crystal	space group	system	method	result
Al5Co2	P6_3/mmc, no. 194	-	DFT-PBEsol	DOS within ~0.4 eV of EF 0.285 states/eV per atom
Cr3S4	R-3	at 2 GPa	mBEEF	DOS within ~0.4 eV of EF 0.600 states/eV per atom
Al10N8AsP	C222, no. 21	-	EV93	DOS within ~0.4 eV of EF 0.084 states/eV per atom
W5Ge3	I4/mcm, no. 140	under +3% shear between [100] and [001]	DFT-PBEsol	DOS within ~0.4 eV of EF 0.615 states/eV per atom; strain energy 3.339 meV/atom; shear stress 2.383 GPa